Ti2NbTe6 (space group C2/m, no. 12) was studied in r2SCAN+D3(BJ), where its D(E) averaged from about 0.2 eV below to about 0.2 eV above E_F equals 0.547 states/eV per atom.